Simulation summary

Task: estimate the DFT (r2SCAN) result for AlN (P63mc) (wurtzite, uniaxial tension along [2-1-13], all other stress components relaxed).
Answer: [01-10] lateral strain at a longitudinal tensile strain of 15% -1.5 %, [01-10] lateral strain at a longitudinal tensile strain of 17.5% -1.5 %, [01-10] lateral strain at a longitudinal tensile strain of 20% -1.4 %, [01-10] lateral strain at a longitudinal tensile strain of 22.5% -1.3 %, [01-10] lateral strain at a longitudinal tensile strain of 24.2% -1.1 % and [01-10] lateral strain at a longitudinal tensile strain of 25% -1.0 %

Q: What does DFT (r2SCAN) give for Al2O3 (R-3c) (corundum phase, under uniaxial tensile stress in the [2-1-10] direction)?
A: The transverse strain perpendicular to the loading direction and to [01-10] at 1% tensile strain is -0.2 %, the transverse strain perpendicular to the loading direction and to [01-10] at 2.5% tensile strain is -0.4 %, the transverse strain perpendicular to the loading direction and to [01-10] at 5% tensile strain is -0.7 %, the transverse strain perpendicular to the loading direction and to [01-10] at 7.5% tensile strain is -1.1 %, the transverse strain perpendicular to the loading direction and to [01-10] at 10% tensile strain is -1.3 % and the transverse strain perpendicular to the loading direction and to [01-10] at 12.5% tensile strain is -1.5 %.

Q: What does DFT (r2SCAN) give for an ordered alloy with Sn on 1 of 32 Si sites in Si (Fd-3m) (neutral Si31Sn cell of symmetry I-43m, in tension along [111], other stresses relaxed)?
A: The [1-10] lateral strain at a longitudinal tensile strain of 1% is -0.2 %, the [1-10] lateral strain at a longitudinal tensile strain of 2.5% is -0.4 %, the [1-10] lateral strain at a longitudinal tensile strain of 5% is -0.7 %, the [1-10] lateral strain at a longitudinal tensile strain of 7.5% is -1.0 %, the [1-10] lateral strain at a longitudinal tensile strain of 10% is -1.2 % and the [1-10] lateral strain at a longitudinal tensile strain of 12.5% is -1.4 %.

Q: What does DFT (r2SCAN) give for GaN (P63mc) (wurtzite, uniaxial tension along [10-10], all other stress components relaxed)?
A: The transverse strain perpendicular to the loading direction and to [-12-10] at 1% tensile strain is -0.2 %, the transverse strain perpendicular to the loading direction and to [-12-10] at 2.5% tensile strain is -0.4 %, the transverse strain perpendicular to the loading direction and to [-12-10] at 5% tensile strain is -0.9 %, the transverse strain perpendicular to the loading direction and to [-12-10] at 7.5% tensile strain is -1.4 %, the transverse strain perpendicular to the loading direction and to [-12-10] at 10% tensile strain is -1.9 % and the transverse strain perpendicular to the loading direction and to [-12-10] at 12.5% tensile strain is -2.4 %.

Q: What does DFT (r2SCAN) give for CaF2 (Fm-3m) (fluorite structure, uniaxial tension along [100], all other stress components relaxed) (remark: past the first instability in r2SCAN)?
A: The transverse strain perpendicular to the loading direction and to [010] at 12.5% tensile strain is -2.1 %, the transverse strain perpendicular to the loading direction and to [010] at 15% tensile strain is -2.4 %, the transverse strain perpendicular to the loading direction and to [010] at 17.5% tensile strain is -2.6 %, the transverse strain perpendicular to the loading direction and to [010] at 20% tensile strain is -2.7 %, the transverse strain perpendicular to the loading direction and to [010] at 22.5% tensile strain is -2.8 % and the transverse strain perpendicular to the loading direction and to [010] at 25% tensile strain is -2.8 %.

Q: What does DFT (r2SCAN) give for Cu (Fm-3m) (in tension along [221], other stresses relaxed)?
A: The [1-10] lateral strain at a longitudinal tensile strain of 1% is 0.0 %, the [1-10] lateral strain at a longitudinal tensile strain of 2.5% is 0.2 %, the [1-10] lateral strain at a longitudinal tensile strain of 5% is 0.5 %, the [1-10] lateral strain at a longitudinal tensile strain of 6.2% is 0.9 %, the [1-10] lateral strain at a longitudinal tensile strain of 7.5% is 1.4 % and the [1-10] lateral strain at a longitudinal tensile strain of 10% is 3.6 %.

Q: What does DFT (r2SCAN) give for O2Si (P3121) (α-quartz type, under purely uniaxial tensile stress along [10-11]) (remark: the indices depend on the axes' setting, which may be turned 180° about c from the usual one)?
A: The [-12-10] lateral strain at a longitudinal tensile strain of 12.5% is -3.0 %, the [-12-10] lateral strain at a longitudinal tensile strain of 15% is -3.9 %, the [-12-10] lateral strain at a longitudinal tensile strain of 17.5% is -4.7 %, the [-12-10] lateral strain at a longitudinal tensile strain of 20% is -5.4 %, the [-12-10] lateral strain at a longitudinal tensile strain of 22.5% is -6.1 % and the [-12-10] lateral strain at a longitudinal tensile strain of 25% is -6.8 %.

Q: What does DFT (r2SCAN) give for GaAs (F-43m) (in tension along [221], other stresses relaxed)?
A: The transverse strain perpendicular to the loading direction and to [1-10] at 15% tensile strain is -4.7 %, the transverse strain perpendicular to the loading direction and to [1-10] at 17.5% tensile strain is -5.3 % and the transverse strain perpendicular to the loading direction and to [1-10] at 20% tensile strain is -5.7 %.